Simulation summary

With r2SCAN+rVV10, we obtain for Sc-substituted polar orthorhombic Hf₀.₅Zr₀.₅O₂ with Sc on 6.25% of cation sites and 1.56% of the O sites vacant to compensate it (Hf₁₅Zr₁₅Sc₂O₆₃ SQS supercell, one configuration, matched to the polar phase's (001) plane at 0% biaxial strain, own lowest-energy orientation) an average effective coordination number of Sc of 6.2, a d_mean(Sc), bond length of 2.137 Å, an average effective coordination number of Hf of 6.7, a d_mean(Hf), bond length of 2.129 Å, an average effective coordination number of Zr of 6.7 and a d_mean(Zr), bond length of 2.142 Å.